DFT results

Compound, Symmetry, Method, Remark, Result
hafnium tantalum aluminum carbide HfTaAlC, #187, r2SCAN+rVV10, -, formation enthalpy -0.70 eV atom⁻¹
a-Al0.8La0.2O1.5 on a GaN substrate, -, dielectric-dependent PBE0, a learned potential made the glass, computed electronic band gap of the insulating layer 6.72 eV
P-6m2 MoP(10-10) on Im-3m Mo(100), -, r2SCAN+rVV10, -, work per unit area to separate the interface into two free surfaces 5.43 J m⁻²; minimum distance across the interface d_min 2.42 angstrom; Φ(MoP) − Φ(Mo) 1.51 eV
MgI2/MoSSe heterobilayer, -, r2SCAN+rVV10 with HSE06 band edges, -, ΔEc (MgI2 relative to MoSSe) 1.13 eV
ML antimonene/Sc (0001), -, r2SCAN+rVV10, the sheet didn't stay whole, rigid work of separation 3.23 J m⁻²; vertical distance between the monolayer and the surface 2.26 angstrom; contact work function 3.50 eV; vacuum-level shift ΔE_vac upon sheet adsorption 0.792 eV
"cubic CdS (111)B/rhombohedral Ga2O3 (0001) junction, fit 2", -, r2SCAN+rVV10 with HSE06 band edges, -, ΔEv (CdS relative to Ga2O3) 0.728 eV; ΔEc (CdS relative to Ga2O3) -1.80 eV
tin germanide SnGe7, #215, r²SCAN, -, crystallographic density Dx 5.35 g/cm3; decomposition energy (negative if stable) 35 meV atom⁻¹; cohesive energy (E_coh) 3.77 eV atom⁻¹; density of states at the Fermi level 0.01 per eV per atom
LaMg (111)/KO (111) interface, -, r2SCAN+rVV10, -, minimum distance across the interface d_min 1.98 angstrom; interfacial dipole 3.60 eV
Al (110)/Nb (110) interface, -, r2SCAN+rVV10, -, work per unit area to separate the interface into two free surfaces 3.67 J m⁻²; minimum distance across the interface d_min 2.70 angstrom; Φ(Al) − Φ(Nb) -0.444 eV
a-SiO2/a-HfO2 interface with Nb–Ba oxide interlayer (cation ratio 75:25), -, r²SCAN, a learned potential made the glass, ΔVth -0.672 V; increase in stack thickness 3.30 angstrom; energy per cation relative to the crystalline oxide -0.639 eV
KInTe2 (211)/SnO2 (101) junction, -, r2SCAN+rVV10 with HSE06 band edges, -, ΔEv (KInTe2 relative to SnO2) 2.45 eV; ΔEc (KInTe2 relative to SnO2) 1.20 eV
Fm-3m Cu(111) on P3121 B2O3(01-11), -, r2SCAN+rVV10, this method failed a lab check: work of separation, work per unit area to separate the interface into two free surfaces 0.352 J m⁻²